Simulation summary

[mBEEF] beta″-MgAl3: D(E) averaged from about 0.2 eV below to about 0.2 eV above E_F = 0.331 states/eV per atom
[DFT (PBEsol)] ordered Sr0.75Ca0.25Ge [Cm, no. 8]: ΔH_f = -0.67 eV atom⁻¹
[PET-MAD-S 1.6 (machine-learned potential)] intermetallic Nb5Al3 [Cmmm, no. 65]: lowest ω_opt(Γ) (< 0 if imaginary) = 138.9 cm^-1
[r2SCAN meta-GGA] ordered GaSb0.875P0.125 [F-43m, no. 216]: average lattice thermal conductivity at room temperature = 21.24 W/m·K, mean κ_lat of the monoisotopic crystal at room temperature = 21.69 W/m·K